Simulation summary

intermetallic HfZr in R-3m, #166, neutral Hf vacancy defect, 32-atom cell, Zr-rich growth conditions / PET-MAD-S 1.6 (machine-learned potential) / E_form 2.23 eV
AlB2Ga2N8Sc3 in C2, #5 / MACE-MPA-0 (machine-learned potential) (remark: doubtful: it relaxed to a cell whose proportions differ from the given one's by over 8%) / shear modulus (VRH average) 67.90 GPa / E_Hill 180.1 GPa / highest Γ-point phonon frequency of the simulation cell 714.7 cm⁻¹ / energy relative to the composition-weighted average of GaAl2BN4 and GaSc2BN4 in their Aem2 forms 114.9 meV per atom / Poisson's ratio from the Hill-averaged bulk and shear moduli 0.326 / vL (polycrystal) 7.895 km s⁻¹
CsCl-type cesium iodide(110) surface in Pm-3m, #221, t_film = 19.1 Å / DFT (PBE) (remark: doubtful: it includes the strain energy of another functional's geometry) / surface energy 0.09 J m⁻²
CuGaSSe in Cc, (010) surface, 7.8 Å film / DFT (r2SCAN) / CBM depth below vacuum 3.97 eV
K2MgMnF6 in C2/m, (110) surface, 12.4 Å film / DFT (r2SCAN) / CBM depth below vacuum 0.88 eV
Al2Ga2O8Si in C2/m, #12, neutral O vacancy defect (next to 1 Ga and 2 Si), 26-atom supercell, elemental reference states / SevenNet-l3i5 (machine-learned potential) / E_form 4.97 eV
intermetallic AgCuAl2(11-20) surface in R3m, #160, t_film = 8.6 Å / DFT (r2SCAN) (remark: doubtful: it includes the strain energy of another functional's geometry) / surface energy 1.09 J m⁻²
tantalum niobium nitride TaNbN in P4/nmm, #129 / DFT (PBE) / N(E) within ~0.4 eV of EF 0.599 states/eV per atom
elpasolite Cl6Cs2KSc(110) surface in Fm-3m, #225, t_film = 7.8 Å / DFT-LDA (remark: doubtful: it includes the strain energy of another functional's geometry) / surface energy 0.21 J m⁻²
Ni3Sn in P63/mmc, (0001) surface, 4.2 Å film / DFT (PBE) / N(E) within ~0.2 eV of EF 1.404 states/eV per atom
β-silicon nitride(0001) surface, t_film = 7.3 Å / HSE03 / valence band maximum below the vacuum level 6.47 eV
gamma-Ag5Zn8 / DFT (PBE) (remark: doubtful: the k-mesh, or the interpolation on it, may be too coarse) / N(E) within ~0.4 eV of EF 0.197 states/eV per atom
WMoSe2S2 in P3m1, neutral W vacancy (next to 6 S), 36-atom cell, from the pure elements / rVV10 / E_form 4.79 eV
intermetallic FeCo5(11-20) surface in P-6m2, #187, t_film = 4.9 Å / DFT (PBEsol) / average distance from each atom to its closest neighbor 2.351 Å / slab thickness between the outermost nuclei 3.688 Å / minimum atomic pair distance r_min 2.342 Å
palladium chromium oxide PdCrO2 in C2/m, #12, neutral interstitial B atom, calculated in a cell of 32 atoms / DFT-LDA / maximum host-atom displacement 1.530 Å
cobalt hafnium zirconium silicide Co4HfZrSi4 in P4/mmm, #123, Ge dopant on a Si site (site 2 of 2), 12.5% Ge doping / DFT (r2SCAN) / N(E) within ~0.4 eV of EF 0.505 states/eV per atom